First-principles data

Formula  Symmetry  Case  Functional  Remark  Result
amorphous phase of In-Ga-Zn-O with 10:1:1 cation stoichiometry  -  O atom (bonded to 3 In; 2.78 Å from the defect) at interstitial H (charge -1; as H on metal; nearest metals In at 1.8 Å, In at 1.8 Å, In at 3.2 Å, In at 3.3 Å and In at 3.5 Å)  HSE06 on r²SCAN geometries  such values missed their lab check; a learned potential made the glass; usually not the lowest form at this charge; includes a lasting rearrangement of the glass  C_Q (e²qQ/h) of ¹⁷O 3.72 MHz
methylated amorphous SiO2 (a model of SiOCH), with 2.8 Si-CH3 and 1.4 OH per nm², carrying the product of O-H* + Ru(cymene)(chd) → O-Ru(cymene)(chd·H)*  -  reaction Ru(cymene)(chd·H)* + H2 → RuH(cymene)(chd·H)* + H* (with that H on an atom that held the fragment), supercell area of 1.45 nm²  HSE06-D3(BJ)//r²SCAN+rVV10  not checked against measurements; a product has no bond to the surface, and might desorb; one patch of a glass that a learned potential made; other bonds change too; the slab may have a lower form  ΔE_r for forming the adsorbed products from the non-interacting reactants -0.77 eV
amorphous InGaZnO4 of low density (5.53 g/cm³)  -  O atom (bonded to 3 In and 1 Zn; 2.91 Å from the defect) at an O vacancy holding two H (charge +2; as one H on metal and a hydroxyl; the missing O was bonded to 2 In and 1 Zn; nearest metals In at 2.1 Å, In at 2.1 Å, Zn at 2.6 Å, Zn at 3.6 Å and Zn at 3.6 Å)  r²SCAN  such values missed their lab check; a learned potential made the glass  C_Q (e²qQ/h) of ¹⁷O -1.53 MHz; EFG asymmetry parameter η 0.30
Si3Ge (P-4m2) with P on 2.08% of the Si sites (7.5×10²⁰ cm⁻³)  -  ordered alloy, periodic array of neutral dopants, site beside 4 Si, at the undoped r2SCAN lattice, site symmetry -42m, no spin-orbit coupling  HSE06 on r²SCAN geometries  not checked against measurements  computed undoped host band gap 0.908 eV
wurtzite ZnO  P6_3mc, no. 186  oxygen divacancy (V_O–V_O), total magnetic moment 1 μB for q = +1 and 0 μB for q = 0  HISS + one-dimensional multiphonon theory with HSE06 coupling  one charge is never the lowest (negative U); the pair isn't bound at some charges; from an extrapolated curve; near or past the s-wave limit, so it only shows fast capture; such values missed their lab check badly, and real capture can be far faster  electron capture cross-section σ_n at 300 K via direct multiphonon emission, defect charge q = +1 before capture 6.4e-13 cm²
the gas-phase reaction AlMe3(thf) → AlMe3 + THF  -  thf: tetrahydrofuran  a collision-limit estimate on r²SCAN-D4//PBE0-D3(BJ)  not checked against measurements  log10 of the upper limit to the high-pressure-limit rate constant (s⁻¹) at 200 °C 8.1; log10 of the upper limit to the high-pressure-limit rate constant (s⁻¹) at 300 °C 9.8; log10 of the upper limit to the high-pressure-limit rate constant (s⁻¹) at 400 °C 11.0
gaseous Ga(C3H9Sb)Cl3 (C3H9Sb has SMILES [CH3][Sb]([CH3])[CH3])  -  from the crystal with space group Pnma, 4 formula units per primitive cell  rev-vdW-DF2  -  net dipole moment 8.18 D; lowest harmonic frequency ω_min 7 cm⁻¹; average Ga–Cl bond length 2.174 Å; average Ga–Sb bond length 2.699 Å
the reaction Ta(Cp)* → Ta(cyclo[CCHCHCHCH])* + H* on Al-terminated Al3Ta(110)  -  -  optB88-vdW//rev-vdW-DF2  this method puts whole depositions too far uphill  ΔE_rxn (species adsorbed separately) 0.79 eV
AlCl2 on Cu(111)  -  -  RPBE//rev-vdW-DF2  the same calculation in rev-vdW-DF2 missed its lab check  formation energy relative to Al(s), HCl(g) and H2(g) -2.37 eV
tetragonal YNi2Si2  I4/mmm, no. 139  monocrystalline with (100) top facet, current flow along [010], zero surface specularity  r²SCAN + a Boltzmann size-effect model  not checked against measurements; its bulk resistivity comes from a calculation that missed its lab check  electrical resistivity at T = 295 K for a square cross-section interconnect line with 5 nm width 47.9 μΩ-cm; electrical resistivity at T = 295 K for a square cross-section interconnect line with 10 nm width 34.2 μΩ-cm; electrical resistivity at T = 295 K for a square cross-section interconnect line with 20 nm width 27.4 μΩ-cm
a-Si3N4 with 4.3 NH2/nm² and 4.3 NH/nm²  -  bis(acetylacetonato)dioxomolybdenum adsorbed on a full inhibitor layer of acetylacetone (enol) (bound by Hacac + NH2* → C5H7O2* + NH3; 3.4 per nm²), less one molecule per cell,, supercell area of 1.16 nm²  r²SCAN+rVV10  crowded by its periodic images; one patch of a glass that a learned potential made; the slab has a lower form  shortest distance from the molecule's O to the surface's H 2.24 Å; z(Mo, precursor) − z(top heavy atom, undisturbed layer) 0.7 Å; net Bader charge of the adsorbed molecule -0.01 e
aqueous cleavage of the Si-O bond of Si(C(CH3)3)(OH)2-OSiH3 (a cluster model of a low-k film or a silane's monolayer) by F⁻  -  extra explicit waters: 3, etchant: 1 M, mechanism: associative  ωB97M-V/SMD//B3LYP-D4  this method missed its lab check  gas-phase electronic term ΔE‡_gas of the Gibbs energy of activation at 25 °C -79.8 kJ/mol; continuum solvation contribution to ΔG‡ at 25 °C 78.8 kJ/mol; zero-point energy contribution to the Gibbs free energy of activation at 25 °C 18.5 kJ/mol; thermal correction to ΔH‡ at 25 °C (ZPE not included) -6.9 kJ/mol; entropy correction (-TΔS) to the Gibbs activation energy at 25 °C 72.8 kJ/mol
the Rh adatom on Si-terminated MnP-type RhSi(011)  -  ideal cut, lowest-energy termination  r²SCAN + transition-state theory with r²SCAN vibrations  this method missed its lab check on pure metals' adatoms; may include the magnetism of the slab's underside; uses lower magnetic states in which it wasn't relaxed  log10 D_defect (cm²/s) at 300 °C, ⊥ [100] -12.2; decimal logarithm of the thickness-weighted surface mass diffusivity δD in cm³/s at 100 °C, across [100], in the stoichiometric crystal -43.9; decimal logarithm of the thickness-weighted surface mass diffusivity δD in cm³/s at 300 °C, across [100], in the stoichiometric crystal -31.9; decimal logarithm of the thickness-weighted surface mass diffusivity δD in cm³/s at 400 °C, across [100], in the stoichiometric crystal -28.6
an isolated pair of neutral Al and Ba atoms  -  lowest electronic state found, relative to the separate atoms  scalar-relativistic CCSD(T)  not checked against measurements  pair potential V(r) at r = 2.4 Å 1.056 eV; pair potential V(r) at r = 2.6 Å 0.221 eV
aqueous-phase scission of the Si-O linkage by NH3 in the Si(OSiH3)2(CH3)-OSiH3 cluster representing a low-κ SiCOH dielectric  -  extra explicit waters: 3, etchant: 1 M, mechanism: associative  ωB97M-V/SMD//B3LYP-D4  this method missed its lab check; the change with temperature is unreliable  maximum Gibbs energy rise from the reactants or any minimum to a later transition state at 80 °C 147.6 kJ/mol; log10 k (Eyring, per bond, k in s⁻¹, 80 °C, 1 M etchant) -9.0
gas-phase dissociation CuCp(NCMe) → CuCp + MeCN  -  NCMe: acetonitrile  ωB97M-V//ωB97X-D3(BJ)  not checked against measurements  BDE at 0 K 1.39 eV
reaction MoBr4* + Si* → MoBr3* + SiBr* on Mo/Si-terminated tetragonal MoSi2(110)  -  -  optB88-vdW//rev-vdW-DF2  this method puts whole depositions too far uphill  ΔE_rxn (species adsorbed separately) 0.77 eV
Zn/Si co-substituted wurtzite GaN with cation-site fractions of 25% Zn and 25% Si  -  fully relaxed, single Ga24Zn12Si12N48 SQS, single domain  HSE06  not checked against measurements  piezoelectric tensor element e33 0.77 C/m2; piezoelectric tensor element e31 -0.36 C/m2; piezoelectric tensor element e15 -0.26 C/m2; piezoelectric modulus e31,f of a laterally clamped film -0.55 C/m2
gas-phase reaction AlEtCl2 → AlEtCl + Cl  -  -  a collision-limit estimate on PBE0-D3(BJ)  not checked against measurements  log10 of the upper limit to the high-pressure-limit rate constant (s⁻¹) at 200 °C -35.9; log10 of the upper limit to the high-pressure-limit rate constant (s⁻¹) at 300 °C -26.6; log10 of the upper limit to the high-pressure-limit rate constant (s⁻¹) at 400 °C -20.1
cubic Mo3Si  Pm-3n, no. 223  random distribution of Mo on the Si sublattice, c = 12.0/100 per lattice site, or 48% relative to Si sites only, static ions, directional average  PBEsol + Kubo-Greenwood  not checked against measurements  ρ_0 71.3 μΩ-cm; residual electrical resistivity normalized by defect concentration 6.0 μΩ cm per % of sites
La,Si-codoped polar orthorhombic (Pca2_1) ZrO2 with La on 6.25% and Si on 3.12% of the cation sites and compensating vacancies on 1.56% of the O sites  -  no applied stress, one quasirandom Zr29La2SiO63 supercell, single-domain homogeneous reversal, Pbcm-mediated, O crossing from one side of the cation planes to the other  HSE06 on r²SCAN+rVV10 geometries  not checked against measurements  polarization switching barrier 150.0 meV per formula unit
non-crystalline In2O3  -  In atom (bonded to 5 O; 3.90 Å from the defect) at an O vacancy (charge +2; the missing O was bonded to 3 In; nearest metals In at 2.5 Å, In at 2.9 Å, In at 3.2 Å, In at 3.6 Å and In at 3.8 Å)  LAK on r²SCAN geometries  such values missed their lab check, which had only other elements; a learned potential made the glass; includes a lasting rearrangement of the glass  ¹¹⁵In NQCC (C_Q) -209 MHz
single gas-phase pair of neutral F and Pt atoms  -  energetically lowest electronic state obtained  scalar-relativistic r²SCAN  -  excitation energy from the lowest to the next electron configuration found at 0.3 Å 0.65 eV; excitation energy from the lowest to the next electron configuration found at 0.35 Å 0.20 eV; excitation energy from the lowest to the next electron configuration found at 0.4 Å 0.19 eV; excitation energy from the lowest to the next electron configuration found at 0.45 Å 0.09 eV; excitation energy from the lowest to the next electron configuration found at 1.5 Å 0.71 eV; excitation energy from the lowest to the next electron configuration found at 1.6 Å 0.41 eV
Ga,Sc-codoped polar orthorhombic (Pca2_1) ZrO2 with Ga on 3.12% and Sc on 3.12% of the cation sites and compensating vacancies on 1.56% of the O sites  -  zero external stress, one special quasi-random Zr30GaScO63 cell, domain-wall-free switching with interchange of the spacer and polar layers  PBEsol  not checked against measurements  polarization switching barrier 36.3 meV per formula unit; energy of the switched state relative to the initial state, with the dopant sites unchanged 20.1 meV per formula unit; spontaneous polarisation along c, taken as half the switched charge 48.4 μC cm⁻²
lone Nb atom on otherwise adsorbate-free θ-TaN(0001) with Ta as the outermost layer  -  -  RPBE  the same calculation in r2SCAN+rVV10 missed its lab check on barriers  E_d (hopping, easiest direction) 0.124 eV
rutile TiO2/SnO2 (110) superlattice  -  period of 1 + 3 cation planes, relaxed to zero stress  HSE06 on r²SCAN+rVV10 geometries  not checked against measurements  energy with respect to 0.25 rutile TiO2 + 0.75 rutile SnO2 55.7 meV per formula unit
cubic NiAl  Pm-3m, no. 221  Cu diffusion by exchange with a vacancy, Ni-site substitutional–vacancy pair, vacancy also on the Ni site  RPBE on r²SCAN geometries  not checked against measurements; an upper bound; activation energies built on it missed their lab check  barrier to long-range 3D migration 2.44 eV; highest transition-state energy among the impurity hops, referenced to the ground-state impurity–vacancy complex 1.70 eV
Mo(110) surface with a 1/2 ML (2×1) oxygen overlayer in threefold sites  -  Mo atom (in C6H6Mo; bonded to 6 C, and to O and 3 Mo of the surface) of reacted Mo(C6H6)2 (split into C6H6Mo (on Mo and O) and C6H6 (with no bond to the surface)), adsorbed at a surface density of 0.89 × 10¹⁴ per cm²  r²SCAN on r²SCAN+rVV10 geometries  other products may be lower  ground-state QTAIM charge of Mo 0.79 e; net Bader charge of the core-ionized molybdenum atom, core-hole charge included 0.39 e; adsorbate's uptake of Bader electrons in response to core ionisation (overstates the charge transfer) 1.22
GeI + I⁻ channel of DEA to gaseous GeI2  -  -  CCSD(T)//ωB97X-D3(BJ)  not checked against measurements  thermochemical threshold E_th(0 K) -0.35 eV
SF6 adsorbed on bare Rh(111)  -  coverage 1.01 per nm², reacted: split into SF3 (on Rh) and 3 × F (on Rh), 3 S-F bonds opened  vdW-DF2  the same calculation in r2SCAN+rVV10 missed its lab check; other products may be lower  reactive adsorption energy relative to the gas-phase molecule (negative = exothermic) -2.77 eV
gaseous InH2(iPr)  -  name: dihydrido(isopropyl)indium  binary-encounter-Bethe (BEB) theory on Hartree-Fock orbitals with an ωB97M-V threshold  not checked against measurements  maximum of the total ionization cross section σ_ion(E) for electron collisions 13.2 Å²; electron energy at the ionization cross section maximum 73 eV
dissociative attachment process e + ScO(OH) → O + Sc(OH)⁻ in the gas phase  -  -  ωB97M-V//ωB97X-D3(BJ)  not checked against measurements  thermochemical threshold E_th(0 K) 6.06 eV